Computed values

Calculations on V2WO6 (P42/mnm) with r2SCAN yield a theoretical density of 6.69 g cm⁻³, an energy relative to competing phases of -20 meV/atom and an energy of cohesion of 6.36 eV per atom. In the lab, V2WO6 (P42/mnm) shows a density of 6560 kg/m³.